When Mg2Cd2STe3 in Cm, monoclinic (pressurized to 0.5 GPa) is calculated with HSEsol, the theoretical band gap is 2.08 eV.